HSE06 predicts that a Hf atom (bonded to 5 O at 1.99 to 2.24 Å; 2.1 Å from the defect's centre; 3.0 Å into the amorphous HfO2 from the interface) at an O vacancy (charge 0; 3.2 Å into the amorphous HfO2 from the interface) in a stack of (001)Si/HfO2 structure (remark: one small model of the interface) has a q_IAO(Hf) in the ground state of 1.26 e.

HSE06 predicts that a Hf atom (bonded to 6 O at 1.95 to 2.33 Å; 2.2 Å from the defect's centre; 1.1 Å into the monoclinic HfO2 from the interface) at an O vacancy (charge +1; spin moment 1 μB; 0.8 Å into the monoclinic HfO2 from the interface) in a stack of m-phase HfO2(001) on an amorphous SiO2 layer (remark: one small model of the interface) has a q_IAO(Hf) in the ground state of 1.44 e.

HSE06 predicts that a Hf atom (bonded to 1 N at 2.00 Å and 5 O at 2.00 to 2.31 Å; bonded to the added N; 0.6 Å into the orthorhombic Hf0.5Zr0.5O2 from the interface) at an O vacancy with added N (charge -1; 0.8 Å into the orthorhombic Hf0.5Zr0.5O2 from the interface) in a stack of o-Hf0.5Zr0.5O2(100)/a-SiO2 heterostructure (remark: one small model of the interface; the alloy is an ordered stand-in) has a q_IAO(Hf) in the ground state of 1.50 e.

HSE06 gives a Hf atom (bonded to 5 O at 2.00 to 2.07 Å; 2.7 Å from the defect's centre; 2.1 Å into the amorphous HfO2 from the SiO2/HfO2 interface nearest the channel's lower face) at interstitial H (charge +1; 2.4 Å into the amorphous HfO2 from the SiO2/HfO2 interface nearest the channel's lower face) in a stack of HfO2/SiO2/Si(110) (remark: one small model of the interface) a q_IAO(Hf) in the ground state of 1.61 e.